At the DFT (r2SCAN) level, the Ba1 La1 Si2(1 0 0) surface (space group Cmcm) (Ba1 La1 Si2-terminated, with Ba1 La1 Si2 beneath) shows a surface energy of 0.99 J/m².